Simulation summary

At the GGA-PBEsol level, Na₂Sr₂CS (P6̄) shows a unit-cell edge length a of 7.206 Å and a lattice constant c of 8.608 Å. According to GGA-PBEsol, iodine replacing selenium in 2H-ZnSe (under +2% of biaxial strain in the (0001) plane, 1 in 18) has a unit-cell edge length a of 4.059 Å, a lattice constant c of 6.510 Å, an average bond length at the dopant site (4 nearest neighbors) of 2.784 Å and a ΔV/V (per-atom volumes) of 0.787 %. According to GGA-PBE, P substituting for C (site 3 of 5) in SnSi4C5 (P3m1) (1 in 15) has a unit-cell edge length a of 3.238 Å, a lattice constant c of 13.26 Å, an average bond length at the dopant site (4 nearest neighbors) of 2.218 Å and a ΔV/V (per-atom volumes) of 3.686 %. At the GGA-PBEsol level, B substituting for Si (site 1 of 2) in HfZrSi2O8 (I-4m2) (1 in 6) shows a unit-cell edge length a of 6.575 Å, a lattice constant c of 5.905 Å, an average bond length at the dopant site (4 nearest neighbors) of 1.493 Å and a ΔV/V (per-atom volumes) of -1.579 %. At the GGA-PBEsol level, WTiIr₂O₈ (Immm) shows a unit-cell edge length a of 6.116 Å, a b of 6.454 Å, a lattice constant c of 6.519 Å, a ρ_calc of 9.604 g/cc, a mean nearest-neighbour distance of 1.953 Å and a shortest nearest-neighbor distance of 1.942 Å. At the GGA-PBEsol level, ZrSiN₂F₂ (Fdd2) shows a unit-cell edge length a of 6.059 Å, a b of 9.808 Å, a lattice constant c of 9.582 Å, a ρ_calc of 4.324 g/cc, a mean nearest-neighbour distance of 1.756 Å and a shortest nearest-neighbor distance of 1.662 Å. At the GGA-PBEsol level, gallium replacing aluminum in ordered In₀.₅Al₀.₅P (P3m1) (1 in 9) shows a unit-cell edge length a of 4.000 Å, a lattice constant c of 6.580 Å, an average bond length at the dopant site (4 nearest neighbors) of 2.402 Å and a ΔV/V (per-atom volumes) of -0.045 %. At the rev-vdW-DF2 level, tin replacing platinum in PtPdS₄ (P2/m) (1 in 4) shows a unit-cell edge length a of 4.962 Å, a b of 3.597 Å, a lattice constant c of 6.216 Å, an average bond length at the dopant site (6 nearest neighbors) of 2.562 Å and a ΔV/V (per-atom volumes) of 5.305 %. At the GGA-PBEsol level, sulfur replacing phosphorus (next to 3 Al and 1 Ga) in ordered Ga₀.₅Al₀.₅P (R3m) (under -2.4% of biaxial strain in the (0001) plane ({111} on the underlying cubic axes), 1 in 16) shows a unit-cell edge length a of 3.765 Å, a lattice constant c of 38.31 Å, an average bond length at the dopant site (4 nearest neighbors) of 2.409 Å and a ΔV/V (per-atom volumes) of 0.141 %. According to rVV10, Cr substituting for W in 2H-WS2 (P63/mmc) (1 in 8) (remark: doubtful) has a unit-cell edge length a of 3.201 Å, a lattice constant c of 12.43 Å, an average bond length at the dopant site (6 nearest neighbors) of 2.365 Å and a ΔV/V (per-atom volumes) of -1.183 %. According to GGA-PBEsol, mercury replacing gallium in GaAlB₂N₄ (P3m1) (1 in 4) has a unit-cell edge length a of 2.862 Å, a lattice constant c of 9.678 Å, an average bond length at the dopant site (4 nearest neighbors) of 2.097 Å and a ΔV/V (per-atom volumes) of 2.430 %. According to GGA-PBE, Ta substituting for Mo in MoCr2Si6 (C222) (1 in 4) has a unit-cell edge length a of 4.537 Å, a b of 7.798 Å, a lattice constant c of 6.442 Å, an average bond length at the dopant site (10 nearest neighbors) of 2.604 Å and a ΔV/V (per-atom volumes) of 0.895 %. At the GGA-PBEsol level, niobium replacing titanium (site 1 of 3) in Ti₃HfCN₃ (R3m) (under +4.5% of biaxial strain in the (0001) plane, 1 in 12) shows a unit-cell edge length a of 3.188 Å, a lattice constant c of 29.02 Å, an average bond length at the dopant site (6 nearest neighbors) of 2.218 Å and a ΔV/V (per-atom volumes) of 0.348 %. According to GGA-PBE, body-centered cubic Ta has a unit-cell edge length a of 3.320 Å. Measurements on it find a = 3.31 Å (bcc). At the GGA-PBEsol level, ordered Si₀.₅Ge₀.₅ (Pmma) shows a unit-cell edge length a of 3.927 Å, a b of 3.936 Å, a lattice constant c of 5.547 Å, a ρ_calc of 3.901 g/cc, a mean nearest-neighbour distance of 2.388 Å and a minimum interatomic distance excluding H atoms of 2.369 Å. At the GGA-PBE level, Li4SbVO6 (C2) shows a unit-cell edge length a of 5.271 Å, a b of 8.987 Å and a lattice constant c of 5.208 Å. At the r²SCAN level, C40 MoSi₂ shows a unit-cell edge length a of 4.586 Å and a lattice constant c of 6.580 Å. In experiments on it, a = 4.613 Å (C40). At the GGA-PBE level, MgHg₂ (I4/mmm) shows a unit-cell edge length a of 3.909 Å, a lattice constant c of 8.944 Å, a ρ_calc of 10.34 g/cc, a mean nearest-neighbour distance of 2.981 Å and a shortest nearest-neighbor distance of 2.981 Å. Experimentally, it has a = 3.838, c = 8.799 Å (MoSi2 type). At the rev-vdW-DF2 level, phosphorus replacing selenium in WMoSeSTe₂ (P3m1) (1 in 4) shows a unit-cell edge length a of 3.392 Å, a lattice constant c of 13.04 Å, an average bond length at the dopant site (3 nearest neighbors) of 2.411 Å and a ΔV/V (per-atom volumes) of -1.540 %. According to GGA-PBEsol, O substituting for N (next to 1 Al and 3 Ga) in Ga3AlN3P (P3m1) (1 in 12) has a unit-cell edge length a of 3.331 Å, a lattice constant c of 10.97 Å, an average bond length at the dopant site (4 nearest neighbors) of 2.049 Å and a ΔV/V (per-atom volumes) of 1.257 %. At the GGA-PBE level, a 2D sheet of Hf₂VSe₆ shows a unit-cell edge length a of 3.650 Å, a b of 18.97 Å, a mean nearest-neighbour distance of 2.607 Å, a height difference Δz between the highest and lowest atoms of 3.232 Å and an average distance from Hf to its 6 nearest neighbors of 2.671 Å. At the GGA-PBEsol level, SnCd₂Se₂Te (P3m1) shows a unit-cell edge length a of 4.147 Å and a lattice constant c of 10.09 Å. At the GGA-PBEsol level, ZrSiC2 (P63mc) shows a unit-cell edge length a of 3.286 Å and a lattice constant c of 11.23 Å. According to GGA-PBEsol, Cu substituting for Pt in IrPt (Pmmn) (1 in 16) has a unit-cell edge length a of 2.741 Å, a b of 3.851 Å, a lattice constant c of 5.475 Å, an average bond length at the dopant site (12 nearest neighbors) of 2.718 Å and a ΔV/V (per-atom volumes) of -0.637 %.